Computed values

Q: What does DFT-r2SCAN give for a Pt_Al center in Al3InP4 (P-43m) (an ordered alloy) (remark: this charge state isn't settled)?
A: The closest platinum–phosphorus distance, charge state -1 is 2.35 Å and the displacement of Pt from the lattice site in charge state -1 is 0.01 Å.